## heteroepitaxial Si₀.₇₅Ge₀.₂₅ on Si(001) constrained to the substrate's in-plane lattice constant, Si atom (bonded to 3 Si at 2.36 to 2.50 Å; 2.0 Å from the defect's centre; 7.8 Å into the Si from the other interface) at a Si vacancy (charge 0; 7.5 Å into the Si from the interface) in a stack
HSE06 ΔSCF results
remark: atoms' shifts narrowly missed their lab check; one small model of the interface; the frozen core made Si's shifts 12% too large in test molecules; includes this model's interface dipole
Si 2p binding energy minus its average over interior sites of the Si₀.₇₅Ge₀.₂₅ without the defect: 0.05 eV

## HfO2/SiO2 on Si(001), Si atom (bonded to 1 O at 1.69 Å and 3 Si at 2.34 to 2.54 Å; 1.3 Å from the defect's centre; 0.5 Å into the Si from the Si/SiO2 interface at the channel's lower face) at an O vacancy (charge 0; 0.2 Å into the Si from the Si/SiO2 interface at the channel's lower face) in a stack
PBEsol ΔSCF on HSE06 geometries results
remark: atoms' shifts narrowly missed their lab check; one small model of the interface; the frozen core made Si's shifts 12% too large in test molecules
Si 2p binding energy minus its mean over interior atoms of the silicon without the defect: 1.12 eV
Si 2p initial-state shift with respect to the average binding energy in the interior of the silicon without the defect: 0.89 eV
Si 2p XPS shift, screening part (ref. average peak position inside defect-free silicon): 0.23 eV

## hafnon (HfSiO₄), hafnium-site copper, charge -3, atom: Si with 4 O at 1.59 to 1.65 Å, 3.0 Å from the defect
r2SCAN ΔSCF results
remark: such values missed their lab check; the frozen core may make Si's shifts 10 to 20% too large
E_B(Si 2p) − E_B(Si 2p, perfect crystal): -1.34 eV
initial-state contribution to the Si 2p core-level shift relative to the perfect crystal: -1.33 eV
final-state contribution to the Si 2p core-level shift relative to the perfect crystal: -0.01 eV

## 4H-SiC [P63mc], F on C's site next to Sc on Si's site, 4H polytype, charge 0, on the C site with 4 Si at 1.89 Å and the Si site with 4 C at 1.89 to 1.90 Å, atom: Si with 1 F at 1.64 Å and 3 C at 1.83 to 1.84 Å, 1.6 Å from the defect
r2SCAN ΔSCF results
remark: such values missed their lab check; the frozen core may make Si's shifts 10 to 20% too large
ΔE_B(Si 2p) relative to the same site in the perfect lattice: 0.96 eV
Si 2p binding energy minus its site-averaged value in the defect-free lattice: 0.94 eV
Si 2p initial-state CLS vs. the equivalent site in defect-free bulk: 0.79 eV
final-state relaxation contribution to the Si 2p BE shift from the perfect-lattice value at the same site: 0.17 eV

## SiO₂ on (001)-oriented Si₀.₇₅Ge₀.₂₅ strained to match the silicon lattice, Si atom (bonded to 3 Si at 2.34 to 2.35 Å and 1 Ge at 2.41 Å; 2.4 Å from the defect's centre; 7.5 Å into the Si0.75Ge0.25 from the interface) at interstitial H (charge -1; 8.7 Å into the Si0.75Ge0.25 from the interface) in a stack
PBEsol ΔSCF on HSE06 geometries results
remark: atoms' shifts narrowly missed their lab check; one small model of the interface; the alloy is an ordered stand-in; the frozen core made Si's shifts 12% too large in test molecules
Si 2p binding energy minus its average over interior sites of the Si₀.₇₅Ge₀.₂₅ without the defect: -0.35 eV
Si 2p core-level shift in the initial-state approximation, relative to the average for atoms inside the Si₀.₇₅Ge₀.₂₅ in the absence of the defect: -0.35 eV
ΔE_B(Si 2p), final-state component, referred to the average line inside the Si₀.₇₅Ge₀.₂₅ in the defect-free structure: 0.00 eV

## Si3N4 on the polar faces of Al0.25Ga0.75N, Si atom (bonded to 1 H at 1.42 Å and 3 N at 1.75 to 1.78 Å; bonded to the added H; 5.7 Å into the amorphous Si3N4 from the interface at the metal face (0001) of Al0.25Ga0.75N) at interstitial H (charge -1; 5.4 Å into the amorphous Si3N4 from the interface at the N face (000-1) of Al0.25Ga0.75N) in a stack
PBEsol ΔSCF on HSE06 geometries results
remark: atoms' shifts narrowly missed their lab check; one small model of the interface; includes a wider rearrangement of the stack; the frozen core made Si's shifts 12% too large in test molecules
Si 2p core-level shift with respect to the mean binding energy in the interior of a-Si₃N₄ without the defect: -1.01 eV
initial-state part of ΔE_B(Si 2p) w.r.t. the mean E_B of interior sites in amorphous Si₃N₄ with the defect absent: -0.99 eV
ΔBE(Si 2p), final-state component, w.r.t. avg. BE inside defect-free a-Si₃N₄: -0.02 eV

## heteroepitaxial Si₀.₅Ge₀.₅ on Si(001) constrained to the substrate's in-plane lattice constant, Si atom (bonded to 1 H at 1.57 Å, 2 Si at 2.33 Å and 1 Ge at 2.37 Å; bonded to the added H; 7.5 Å into the Si0.5Ge0.5 from the interface) at interstitial H (charge +1; 8.3 Å into the Si0.5Ge0.5 from the interface) in a stack
HSE06 ΔSCF results
remark: atoms' shifts narrowly missed their lab check; one small model of the interface; the frozen core made Si's shifts 12% too large in test molecules
Si 2p binding energy minus its average over interior sites of the Si₀.₅Ge₀.₅ without the defect: 0.85 eV

## Si3N4 on the polar faces of GaN, Si atom (bonded to 3 N at 1.71 to 1.79 Å; 1.6 Å from the defect's centre; 4.4 Å into the amorphous Si3N4 from the interface at the Ga face (0001) of GaN) at an N vacancy (charge +1; 3.4 Å into the amorphous Si3N4 from the interface at the Ga face (0001) of GaN) in a stack
HSE06 ΔSCF results
remark: atoms' shifts narrowly missed their lab check; one small model of the interface; the frozen core made Si's shifts 12% too large in test molecules
Si 2p core-level shift with respect to the mean binding energy in the interior of a-Si₃N₄ without the defect: 0.16 eV

## model 2 of the amorphous SiO₂/amorphous InGaZnO₄ heterostructure, Si atom (bonded to 4 O at 1.57 to 1.77 Å; 2.7 Å from the defect's centre; 5.1 Å into the amorphous SiO2 from the interface) at an O vacancy with added H (charge +3; 4.6 Å into the amorphous SiO2 from the interface) in a stack
r2SCAN ΔSCF on HSE06 geometries results
remark: atoms' shifts narrowly missed their lab check; one small model of the interface; includes a wider rearrangement of the stack; atoms move off their sites; the passivant doesn't stay bonded at the defect; the frozen core made Si's shifts 12% too large in test molecules
Si 2p binding energy shift with respect to the same atom without the defect: 2.21 eV

## hexagonal BN, boron-site silicon complexed with boron-site magnesium, at the measured lattice, charge 0, atom: Si with 4 N at 1.61 to 2.00 Å, part of the defect
PBEsol ΔSCF on r2SCAN geometries results
remark: such values missed their lab check; the frozen core may make Si's shifts 10 to 20% too large
Si 2p core-level binding energy shift relative to substitutional Si on the B site in charge state +1: -1.45 eV

## monoclinic HfO₂, hafnium-site silicon complexed with hafnium-site scandium, charge -1, atom: Si with 4 O at 1.63 to 1.72 Å, part of the defect
HSE06 ΔSCF on r2SCAN geometries results
remark: such values missed their lab check; the frozen core may make Si's shifts 10 to 20% too large
Si 2p core-level binding energy shift relative to substitutional Si on the Hf site in charge state 0: -0.38 eV

## Al₂O₃ on SiO₂ (both amorphous), Si atom (bonded to 4 O at 1.59 to 1.64 Å; bonded to the added O; 1.8 Å into the amorphous SiO2 from the interface) at interstitial O (charge 0; 0.4 Å into the amorphous SiO2 from the interface) in a stack
r2SCAN ΔSCF on HSE06 geometries results
remark: atoms' shifts narrowly missed their lab check; one small model of the interface; includes a wider rearrangement of the stack; atoms move off their sites; a lower structure may be missing; the frozen core made Si's shifts 12% too large in test molecules
Si 2p core-level shift with respect to the mean binding energy in the interior of a-SiO₂ without the defect: -0.42 eV

## 1L MoS₂ covered by amorphous SiO₂, Si atom (bonded to 4 O at 1.58 to 1.80 Å; 2.7 Å from the defect's centre; 3.8 Å into the amorphous SiO2 from the interface) at an O vacancy (charge +2; 1.8 Å into the amorphous SiO2 from the interface) in a stack
HSE06 ΔSCF on HSE06+D3(BJ) geometries results
remark: atoms' shifts narrowly missed their lab check; one small model of the interface; includes a wider rearrangement of the stack; the frozen core made Si's shifts 12% too large in test molecules
Si 2p binding energy shift with respect to the same atom without the defect: 2.16 eV

## Al₂O₃/Si(001), Si atom (bonded to 4 Si at 2.35 to 2.37 Å; 5.6 Å from the defect's centre; 8.6 Å into the Si from the other interface) at interstitial H (charge -1; 7.4 Å into the Si from the interface) in a stack
PBEsol ΔSCF on HSE06 geometries results
remark: atoms' shifts narrowly missed their lab check; one small model of the interface; the frozen core made Si's shifts 12% too large in test molecules
Si 2p binding energy minus its mean over interior atoms of the silicon without the defect: -0.28 eV
Si 2p initial-state shift with respect to the average binding energy in the interior of the silicon without the defect: -0.26 eV
Si 2p XPS shift, screening part (ref. average peak position inside defect-free silicon): -0.02 eV

## SiO₂ on the basal planes of 4H-SiC, Si atom (bonded to 2 O at 1.59 to 1.92 Å and 2 C at 1.86 to 1.87 Å; 1.9 Å from the defect's centre; 0.6 Å into the 4H-SiC from the interface at the Si face (0001) of 4H-SiC) at a C vacancy (charge +2; 1.3 Å into the 4H-SiC from the interface at the Si face (0001) of 4H-SiC) in a stack
r2SCAN ΔSCF on HSE06 geometries results
remark: atoms' shifts narrowly missed their lab check; one small model of the interface; atoms move off their sites; the frozen core made Si's shifts 12% too large in test molecules
Si 2p binding energy shift with respect to the same atom without the defect: 2.01 eV

## zincblende Si₀.₅Ge₀.₅, silicon-site palladium, an ordered alloy, charge +2, atom: Si with 4 Ge at 2.39 to 2.42 Å, 3.9 Å from the defect
HSE06 ΔSCF on r2SCAN geometries results
remark: such values missed their lab check; one k-point can split like atoms by about 0.3 eV; the frozen core may make Si's shifts 10 to 20% too large
E_B(Si 2p) − E_B(Si 2p, perfect crystal): 0.44 eV